Computed values

orthorhombic Nb3WO8 [Cmmm, No. 65] by CHGNet 0.3.0 (machine-learned potential) (remark: doubtful: it relaxed to a cell whose proportions differ from the given one's by over 8%; without LO-TO splitting) → highest Γ-point phonon frequency 454 cm⁻¹